Computed values

formula; case; method; remark; d_min(Rh–Rh) [Å]; largest bond length d(Rh–Rh) [Å]; r(Rh_surf–Si_ads) [Å]
bare Rh(111); "surface Rh atom (bonded to 9 Rh, and to Si of the adsorbate; 0.1 Å above the adsorbate-free surface's top heavy atom; one of 3 alike) beside reacted SiI4 (split into ISi (on Rh) and 3 × I (on Rh)), coverage 1.01 per nm²"; r2SCAN+rVV10; other products may be lower; 2.62; 2.78; 2.27